Computed values

| Crystal | System | Functional | Remark | Result |
|---|---|---|---|---|
| Mo_i in amorphous HfSiO$_4$ | mean over the most stable site of each cell | DD-PBE0 on r2SCAN geometries | not checked against measurements; a learned potential made the glass | (4+/3+) charge transition level above the VBM 2.30 eV; (3+/2+) charge transition level above the VBM 3.67 eV; (2+/+) charge transition level above the VBM 4.94 eV |
| OH-terminated α-cristobalite SiO$_2$(101) (single silanols, 4.9 nm⁻²) | ordered monolayer of the silanetriol C11H27NO3Si (O-H* + R-Si(OH)3 → O-Si(OH)2R* + H2O, R = 11-aminoundecyl), packing density 4.9 molecules/nm², 2 per supercell | optB88-vdW on rev-vdW-DF2 geometries | not checked against measurements; the silanes aren't cross-linked | reaction energy per molecule relative to the uncoated surface and gas-phase molecules (negative = favorable) -2.09 eV |
| SiH$_2$F$_2$* dissociation to SiHF$_2$* + H* at the (110) surface of tungsten | - | r2SCAN+rVV10//rev-vdW-DF2 | not checked against measurements | ΔE$_{rxn}$ (species adsorbed separately) -0.21 eV |
| CH$_2$CHCHCH$_2$O* dissociation to CH$_2$CHCCH$_2$O* + H* at the (10-11) surface of ruthenium | - | harmonic transition-state theory on optB88-vdW//rev-vdW-DF2 | the same calculation in rev-vdW-DF2 missed its lab check on barriers | log10(k$_f$/s⁻¹) at 200 °C 12.0; log10(k$_f$/s⁻¹) at 300 °C 12.3; log10(k$_f$/s⁻¹) at 400 °C 12.4; common logarithm of the rate constant of the back reaction in s⁻¹ per site, at 300 °C and unit coverages 7.6 |